Calculated properties

formula	space group	case	method	remark	result
Fe₃OCl₆	Amm2	-	r²SCAN+U+rVV10	-	mean atomic volume 23.4 Å³ per atom
sodium sulfate	Fd-3m	-	PBE	-	magnetic moment per atom 0.00 μB/atom
Cs₂CaCoO₄	I-4	-	r²SCAN+U	the magnetic order is undecided	magnetic moment per atom 0.00 μB/atom
BaMgTaN3	I4mm	-	r2SCAN	-	theoretical density 7.33 g/cm^3; signed distance to the hull of all other phases (positive above) 32 meV atom⁻¹; E_coh per atom 5.63 eV/atom
Pt2ZnP	P21	no spin	r2SCAN	-	theoretical density 13.08 g/cm^3; E_coh per atom 4.53 eV/atom; Fermi-level density of states 0.28 per eV per atom
Ba₂HfTcO₆	P4/mmm	-	r2SCAN	-	theoretical density 7.75 g/cm^3; signed distance to the hull of all other phases (positive above) 8 meV atom⁻¹; E_coh per atom 6.40 eV/atom
CsHoF₄	C2/m	-	r2SCAN	-	theoretical density 5.16 g/cm^3; signed distance to the hull of all other phases (positive above) 36 meV atom⁻¹
RbBe₂PS	P3m1	-	r2SCAN	-	ΔEf -0.77 eV/atom